Calculated properties

Bi$_{2}$STeI$_{2}$ (space group Pm), ultrathin sheet, layer count 2 | HSE06+D3 | energy of cleavage: 0.17 J/m2
Ag$_{2}$TcBr$_{6}$ (space group R$\bar{3}$), ultrathin sheet, layer count 2 | rVV10 | energy of cleavage: 0.36 J/m2
ZrTeS$_{4}$ (space group P2/m), ultrathin sheet, layer count 2 | r²SCAN+rVV10 | energy of cleavage: 0.29 J/m2
Ga$_{6}$Se$_{5}$S (space group Cm), ultrathin sheet, layer count 2 | rVV10 | energy of cleavage: 0.35 J/m2